Q: What does r2SCAN+rVV10 give for rhombohedral MoS2(0001) on top of cubic LaN(100)?
A: The work per unit area to separate the interface into two free surfaces is 0.713 J m⁻², the shortest distance across the interface is 3.20 Å and the dipole-induced potential shift at the interface is 1.65 eV.

Q: What does r2SCAN+rVV10 give for monoclinic La2Si2O7(001) on top of orthorhombic GeS(100)?
A: The work per unit area to separate the interface into two free surfaces is 0.489 J m⁻², the shortest distance across the interface is 1.94 Å and the dipole-induced potential shift at the interface is 0.390 eV.

Q: What does r2SCAN+rVV10 with HSE06 band edges give for hexagonal AlTi4N3(0001) on an InSe(0001) (P6_3/mmc) substrate (remark: this method failed a lab check: a barrier's change between two metals on one substrate)?
A: The n-type barrier height is 0.571 eV and the p-type barrier height is 0.551 eV.

Q: What does a dielectric-dependent hybrid with spin–orbit coupling give for LaScO3/BaSnO3 on LaScO3(001) (remark: this method failed a lab check: barrier for electrons)?
A: The barrier height for electrons going from the first layer to the second layer is -3.26 eV.

Q: What does the RPA on formation and cohesion (on r2SCAN's orbitals) give for TiW7 (P4/mmm)?
A: The cohesive energy E_coh from ACFDT-RPA is 7.99 eV per atom.

Task: estimate the r2SCAN+rVV10 result for cubic CaTe(100) on top of hexagonal YInO3(10-10).
Answer: work per unit area to separate the interface into two free surfaces 1.48 J m⁻², shortest distance across the interface 2.26 Å and dipole-induced potential shift at the interface 1.34 eV

Q: What does r2SCAN+rVV10 give for rhombohedral Y2C(10-14) on top of hexagonal InN(10-10), coincidence cell 3 (remark: this method failed a lab check: work of separation)?
A: The work per unit area to separate the interface into two free surfaces is 2.27 J m⁻².

Task: estimate the r2SCAN+rVV10 result for orthorhombic ScAlN2(010) [wurtzite (10-10)] on top of orthorhombic Rh2S3(001).
Answer: work per unit area to separate the interface into two free surfaces 1.81 J m⁻², shortest distance across the interface 1.71 Å and dipole-induced potential shift at the interface -2.68 eV

Q: What does r2SCAN+rVV10 with HSE06 band edges give for tetragonal Pt2Si(112) on a cubic BP(110) substrate (remark: this method failed a lab check: a barrier's change between two metals on one substrate)?
A: The n-type barrier height is 1.07 eV and the p-type barrier height is 0.876 eV.

Q: What does r2SCAN+rVV10 give for orthorhombic RuB2(100) on top of cubic Cu(110), coincidence cell 4?
A: The work per unit area to separate the interface into two free surfaces is 3.43 J m⁻², the shortest distance across the interface is 1.99 Å and the work function difference (film minus the substrate) is 0.633 eV.

Task: estimate the r2SCAN+rVV10 result for orthorhombic SrCaSn(100) on top of hexagonal ZnO(10-10).
Answer: work per unit area to separate the interface into two free surfaces 1.60 J m⁻², shortest distance across the interface 2.27 Å and dipole-induced potential shift at the interface -1.86 eV

Q: What does r²SCAN give for orthorhombic Nb4B3C2 (Cmcm, orthorhombic)?
A: The G-modulus is 209 GPa and the E is 507 GPa.

Q: What does HSE06 with r2SCAN's spin-orbit shift give for monolayer Mo0.25W0.75Te2 stacked on monolayer PtS2?
A: The calculated Eg(bottom layer) is 2.62 eV and the calculated Eg(top layer) is 1.22 eV.

Task: estimate the r2SCAN+rVV10 result for tetragonal V8N(100) on top of cubic Ge(100) (remark: this method failed a lab check: work of separation).
Answer: work per unit area to separate the interface into two free surfaces 3.46 J m⁻²

Q: What does r2SCAN+rVV10 give for trigonal Sb2Te(0001) on top of tetragonal Ga2AsP(100) [zincblende (110)]?
A: The shortest distance across the interface is 2.77 Å and the dipole-induced potential shift at the interface is -0.227 eV.

Q: What does r²SCAN give for CaLa on an Al2O3 substrate (remark: a learned potential made the glass)?
A: The Φm of the separated electrode is 2.73 eV.

Task: estimate the r²SCAN result for monoclinic Sc5O2 (C2/m, monoclinic).
Answer: magnetic moment per atom 0.0 Bohr magnetons per atom

Task: estimate the r2SCAN+rVV10 result for a stack of two PdPS monolayers (remark: this method failed a lab check: work of separation).
Answer: energy per unit area required to separate the layers 0.453 J m⁻²

Task: estimate the r2SCAN+rVV10 with HSE06 band edges result for orthorhombic PdS2(001) on a tetragonal BaTiO3(100) substrate.
Answer: barrier height for holes going from the film to the substrate 1.42 eV and barrier height for electrons going from the substrate to the film -0.963 eV

Task: estimate the r2SCAN+rVV10 result for rhombohedral NaTmS2(10-14) on top of tetragonal CuGaSe2(110), coincidence cell 2.
Answer: work per unit area to separate the interface into two free surfaces 0.612 J m⁻², shortest distance across the interface 2.31 Å and dipole-induced potential shift at the interface -1.52 eV

Task: estimate the r2SCAN+rVV10 with HSE06 band edges result for Fm-3m KCl(100) on P4mm PbTiO3(100).
Answer: barrier height for holes going from the film to the substrate -1.53 eV and barrier height for electrons going from the substrate to the film 2.21 eV

Task: estimate the r2SCAN+rVV10 result for P42/mnm MgH2(101) on P21/c La2Si2O7(001).
Answer: work per unit area to separate the interface into two free surfaces 1.19 J m⁻², shortest distance across the interface 1.97 Å and dipole-induced potential shift at the interface 0.898 eV

Task: estimate the r2SCAN+rVV10 result for Fm-3m ScAs(100) on I4/mmm Sr2TiO4(001), fit 2 (remark: this method failed a lab check: work of separation).
Answer: work per unit area to separate the interface into two free surfaces 0.785 J m⁻²

Task: estimate the r2SCAN+rVV10 result for cubic InAs(111)A on top of cubic Li2O(111).
Answer: work per unit area to separate the interface into two free surfaces 0.533 J m⁻², shortest distance across the interface 2.42 Å and dipole-induced potential shift at the interface 1.77 eV

Task: estimate the r2SCAN+rVV10 result for orthorhombic BaTiO3(010) on top of cubic CsCl(110).
Answer: work per unit area to separate the interface into two free surfaces 0.786 J m⁻², shortest distance across the interface 2.92 Å and dipole-induced potential shift at the interface 1.32 eV

Q: What does r2SCAN+rVV10 give for monoclinic Sn2Ba3S7 (P2_1/c, monoclinic)?
A: The compression modulus is 34 GPa.

Q: What does r2SCAN+rVV10, harmonic give for rhombohedral Ni2MgBiO6 (R3, rhombohedral)?
A: The r2SCAN-calculated lowest optical vibrational frequency at Γ (minus sign for imaginary modes) is 153 cm^-1, the r2SCAN maximum zone-center phonon frequency without the nonanalytic correction is 590 cm^-1, the r2SCAN frequency of the softest cell-doubling mode (imaginary shown as negative) is 86 cm^-1, the r2SCAN imaginary soft-mode frequency (most negative value, 0 if none) is 0 cm^-1, the ω_max (r2SCAN) is 591 cm^-1 and the ⟨ωph⟩ (r2SCAN) is 349 cm^-1.

Q: What does r2SCAN+rVV10 give for cubic HfN(100) on top of cubic Rb2TeCl6(100)?
A: The shortest distance across the interface is 2.48 Å and the dipole-induced potential shift at the interface is -1.79 eV.

Task: estimate the r2SCAN+rVV10 result for cubic ThN(100) on top of hexagonal BN(0001).
Answer: shortest distance across the interface 3.01 Å and dipole-induced potential shift at the interface 0.625 eV

Task: estimate the r2SCAN+rVV10 result for tetragonal Ca4P2O(110) on top of orthorhombic YCuS2(100).
Answer: work per unit area to separate the interface into two free surfaces 0.504 J m⁻², shortest distance across the interface 2.73 Å and dipole-induced potential shift at the interface -1.78 eV

Q: What does a dielectric-dependent hybrid with spin–orbit coupling give for CaZrO3/La0.5Y0.5ScO3 on PrScO3(001)?
A: The barrier height for holes going from the first layer to the second layer is -0.528 eV, the calculated Eg(first layer) is 6.12 eV and the calculated Eg(second layer) is 6.23 eV.

Q: What does r2SCAN+rVV10 give for orthorhombic AlInN2(100) [wurtzite (11-20)] on top of trigonal La2O2Se(01-11)?
A: The work per unit area to separate the interface into two free surfaces is 1.50 J m⁻², the shortest distance across the interface is 1.81 Å and the dipole-induced potential shift at the interface is 1.33 eV.